According to DFT-PBEsol, the Ir_Ru defect in marcasite-type As2Ru [#58] (1-in-8 replacement) has a substitution energy of 0.1 eV.

According to DFT-PBEsol, the C2HfZr (110) surface [#123] (d_slab = 9.4 Å) has a work function of 4.0 eV.

According to DFT-PBE, As2CsTe7V [#5] has a volume of 43 Å³/atom.

According to DFT-PBE, the neutral V_Te defect (site 1 of 4) in Ge4SSnTe4 [#8] (periodic cell with 30 atoms) has a mean outward shift of the defect site's first shell of neighbours of 0.133 Å and a largest shift of a host atom of 1.643 Å.

According to DFT-PBEsol, the neutral V_O defect (next to 2 Hf and 1 Zr) in HfO4Zr [#14] (supercell size: 36 atoms, reference: pure elements) (remark: doubtful: it includes the strain energy of another functional's geometry) has a defect formation energy of 7.1 eV.

At the HSE06@PBE level, a (0001) film of Al2O3 (about 9 Å thick) shows a calculated smallest direct gap of 6.558 eV.

At the MACE-MPA-0 (machine-learned potential) level, the O2SrZr (11-20) surface [#160] (d_slab = 3.6 Å) shows a surface energy of 0.4 J/m2.

According to DFT-HSE06, a film, in (001) orientation, of AgCl (ca. 11 Å thick) has an electron affinity of 3.8 eV.

According to DFT-PBEsol, the (110) surface of Cs [Fm-3m] (13.4 Å film) has a surface energy of 0.1 J/m2.

According to DFT (LDA), the In_Cd defect (site 2 of 2) in Cd2HgMg2Te6Zn [#5] (dopant: In, 16.7%) has a calculated widest gap near the Fermi level of 0.752 eV and a calculated gap between filled and empty levels of 0.000 eV.

According to DFT-r2SCAN, the rock-salt SSr (001) surface [#225] (d_slab = 8.9 Å) has a calculated smallest direct gap of 2.878 eV. In the lab, bulk SSr (NaCl structure, Fm-3m) shows a smallest direct gap of 4.83 eV (2 K, at X).

According to MACE-MPA-0+D3(BJ) (machine-learned potential), GaInO6Y2 [#146] has a bulk modulus of 155 GPa.